| Crystal | Space group | Functional | Birefringence | Optical refractive index |
|---|---|---|---|---|
| ZrO(ClO2)2 | P4bm, No. 100 | r²SCAN, of the electrons alone, at long wavelengths | 0.079 | 1.759 |
| Na2PdAs2 | Cmcm, No. 63 | r²SCAN, of the electrons alone, at long wavelengths | 0.939 | 3.643 |
| Cs3InGe3Cl12 | R3m | r²SCAN, of the electrons alone, at long wavelengths | 0.024 | 1.904 |
| RbBi3O4Cl2 | P4/mmm | r²SCAN, of the electrons alone | 0.224 | 2.144 |
| lead fluorobromide | P4/nmm, No. 129 | HSE06, of the electrons alone, at long wavelengths | 0.259 | 2.126 |
| CsMoO2F3 | Imma | HSE06, of the electrons alone, at long wavelengths | 0.095 | 1.524 |
| ZrTiS4 | P2/m, No. 10 | r²SCAN, of the electrons alone, at long wavelengths | 1.142 | 3.320 |
| Na3LiTi2O6 | C2/m | HSE06, of the electrons alone, at long wavelengths | 0.290 | 1.925 |